Computed values

## SnBi2Te4, 2D sheet
GGA-PBE results
valence band maximum below the vacuum level: 5.1 eV

## SnSe2, 2D sheet, isotropic in-plane strain of -1.2%
HSE06@PBE results
valence band maximum below the vacuum level: 6.4 eV

## ZrSn3S8, 2D sheet
HSE results
valence band maximum below the vacuum level: 7.3 eV

## InSe, sheet
GGA-PBEsol results
valence band maximum below the vacuum level: 5.4 eV

## GaS, 2D sheet, uniaxial ΔL/L_0 = -1.5% along the in-plane direction orthogonal to a shortest lattice vector
PBE+SOC results
valence band maximum below the vacuum level: 6.3 eV

## AlBP2, 2D sheet
PBE+D3(BJ) results
valence band maximum below the vacuum level: 5.3 eV

## GeS, 2D sheet
PBEsol+D3(BJ) results
remark: doubtful: it relaxed to a cell whose proportions differ from the given one's by over 8%
valence band maximum below the vacuum level: 4.7 eV

## SrPbPI, 2D sheet
PBEsol+D3 results
remark: doubtful
valence band maximum below the vacuum level: 6.0 eV